Simulation summary

r2SCAN+rVV10 run on Ta2CoSi2 (C2/m, #12) finished: shear modulus of elasticity = 131 GPa, modulus of elasticity = 331 GPa
r2SCAN run on K2BeO2(011) surface (P21/c, #14) finished: surface formation energy = 0.33 J/m²
G0W0 with spin-orbit coupling run on SrO2 (Immm) finished: calculated electronic band gap = 5.61 eV
PBEsol run on V5SiB2 T2 phase finished: mass density = 5.79 g/cm3, formation energy with respect to competing phases = -31 meV/atom, DOS at the Fermi level = 0.45 per eV per atom